TiGe$_{64}$ in P-43m / DFT (r2SCAN) / formation energy per atom 0.03 eV per atom
BeZnSi$_2$As$_4$ in I-4, Li at the Be position ($\mathrm{Li_{Be}}$) / the study of a defect (r2SCAN, against HSE06's band edges) / defect formation energy at mid-gap under the most favorable growth conditions 0.22 eV / E$_{form}$ (lowest-energy defect site, midgap E$_F$, growth conditions favouring the defect) 0.22 eV
Ta$_4$CoBe (210) surface in P4/mcc, non-spin-polarized / DFT (r2SCAN) / surface formation energy 2.95 J/m^2
RhZr$_7$O$_{16}$ in P1 / hybrid DFT (HSE06) / computed VBM–CBM gap 2.09 eV
Mg12CdZn23O36 in Cm / r2SCANh / formation energy per atom -2.04 eV per atom
tungsten diarsenide in C2/m, non-spin-polarized / r2SCAN+rVV10 / volume 16.9 Å³ per atom
HfVTc (011) surface in Imma / DFT (r2SCAN) / surface formation energy 3.00 J/m^2
EuLu2O4 in Pnma / the free ion's multiplets / 300 K effective moment of the f-block ion in the free-ion limit 7.9 μ_B
Sc$_4$Bi$_3$Te in Cmmm / r2SCAN+rVV10 / magnetic moment per atom 0.00 μB/atom
Pd$_5$Bi$_2$ (40-3) surface in C2/m / DFT (r2SCAN) / surface formation energy 0.91 J/m^2
NaPt$_4$Ga$_2$ (310) surface in P4$_2$/mnm / DFT (r2SCAN) / work function 4.30 eV
Y$_2$Ag (001) surface in I4/mmm / DFT (r2SCAN) (remark: on (001), next to Y) / dissociative adsorption barrier of gas-phase CH$_4$ (r2SCAN) 0.842 eV / r2SCAN final-state (FS) energy of CH$_4$ split into neighbouring adsorbates -1.09 eV / DFT-r2SCAN transition-state energy for bond cleavage in CH$_4$ 0.84 eV
ordered InTe$_{0.5}$Se$_{0.5}$ in P-6m2 / HSE06+D3 / formation energy per atom -0.47 eV per atom
ordered AgIn$_{0.5}$Ga$_{0.5}$Se$_2$ in I-4 / DFT (r2SCAN) / mass per unit volume 5.62 g/cm3 / decomposition energy ΔE$_d$ (compound minus competing phases) 1 meV per atom / cohesive energy (E$_{coh}$) 3.17 eV per atom
Ru$_5$Rh$_7$ in Amm2 / r2SCAN+rVV10 / computed VBM–CBM gap 0.00 eV
HfCuSi$_2$ (113) surface in P4/nmm / DFT (r2SCAN) / surface formation energy 1.73 J/m^2
Fe2CrAl in Fm-3m / DFT (r2SCAN) / mass per unit volume 6.57 g/cm3 / decomposition energy ΔE$_d$ (compound minus competing phases) 176 meV per atom / cohesive energy (E$_{coh}$) 4.10 eV per atom / total DOS at the Fermi energy 0.60 per eV per atom
ScNb$_2$O$_6$ in P2$_1$/c / DFT (r2SCAN) / largest atomic magnetic moment 0.31 μ_B / spontaneous magnetization 0.11 T / absolute spin polarisation at the Fermi level 72 % / min(E$_{non}$-FM) − E$_{FM}$ 13 meV per magnetic atom
HfCo$_3$Si$_2$ in Pmmn / DFT (r2SCAN) / volume 12.6 Å³ per atom
CuAlTeS in I212121, (101) surface / HSE06, as a correction to r2SCAN+rVV10 (remark: from the mean of two faces 0.6 eV apart) / E$_{vac}$ − E$_{VBM}$ (HSE06) 5.78 eV / electron affinity χ of the lowest-energy surface calculated with HSE06 4.01 eV
ordered Sr$_{0.5}$Ca$_{0.5}$Cd$_2$ in Imm2 / DFT (r2SCAN) / mass per unit volume 5.79 g/cm3 / decomposition energy ΔE$_d$ (compound minus competing phases) 7 meV per atom / cohesive energy (E$_{coh}$) 1.73 eV per atom / total DOS at the Fermi energy 0.57 per eV per atom
Ti$_3$PtN (11-20) surface in R-3c / DFT (r2SCAN) / surface formation energy 2.34 J/m^2
CaCu5-type LaCu$_5$ / r2SCAN, from the Fermi surface / mean plasma frequency 5.09 eV
silicon monosulfide in Cmcm / hybrid DFT (HSE06) / computed VBM–CBM gap 0.95 eV
Lu$_3$AlO$_6$ in R-3, Mg interstitial ($\mathrm{Mg_{i}}$) / r2SCAN, against HSE06's band edges / position of the defect's donor level below E$_{CBM}$ 1.24 eV / min(E$_T$ − E$_V$, E$_C$ − E$_T$) for the deepest defect level 1.24 eV
CaCu$_{16}$Hg$_7$Ge$_8$S$_{32}$ in Cm, non-spin-polarized / r2SCANh / volume 20.0 Å³ per atom
lead zirconate in Amm2 / hybrid DFT (HSE06) / minimum direct CB1–CB2 splitting near the CBM (HSE06, up to 5 eV) 1.50 eV
Hf2SnB in P63/mmc, (10-10) surface / DFT (r2SCAN) / surface formation energy 1.82 J/m^2
Y$_4$OsTe in Pnma / hybrid DFT (HSE06) / computed VBM–CBM gap 0.00 eV
ordered Mg$_{1.5}$Hg$_{0.5}$Ag in P4/mmm / r2SCAN+rVV10 / volume 18.5 Å³ per atom
CaY5In3 in P63/mcm, (11-20) surface / DFT (r2SCAN) / surface formation energy 1.15 J/m^2
lanthanum stannate pyrochlore (331) surface / DFT (r2SCAN) (remark: may be polar) / surface formation energy 1.42 J/m^2